Na3Sc3Ag6As4P2 in No. 150, neutral phosphorus monovacancy (V_{P}), cell size N_atoms = 36 | HSE06 (remark: doubtful) | net magnetic moment of the simulation cell (spin only) 0.000 Bohr magnetons | largest atomic spin magnetic moment 0.000 Bohr magnetons
HgZn2Sn3P6 in P-4m2, neutral Sn vacancy (site 2 of 2), 24-atom cell | GGA-PBEsol (remark: doubtful) | net magnetic moment of the simulation cell (spin only) 0.000 Bohr magnetons